Q: What does DFT (PBEsol) give for MnCoNi6 in P4/mmm (+1.6% biaxial strain in the (001) plane)?
A: The lattice parameter a is 3.542 Å, the lattice parameter c is 6.879 Å, the crystal density is 8.965 g cm⁻³, the mean nearest-neighbour (NN) spacing is 2.455 Å, the min. Co–1NN distance is 2.440 Å and the longest Co–neighbour distance in the first coordination sphere is 2.505 Å.

Task: estimate the PBE+D3(BJ) result for InPS2Te2 in C2.
Answer: lattice parameter a 8.575 Å, lattice parameter c 5.727 Å, crystal density 4.394 g cm⁻³, mean nearest-neighbour (NN) spacing 2.307 Å, lattice parameter β (conventional cell) 131.3 deg and min. Te–1NN distance 2.515 Å